With r2SCAN+rVV10, we obtain for Sc$_4$Li$_3$O$_5$ (No. 164) an incompressibility of 69 GPa.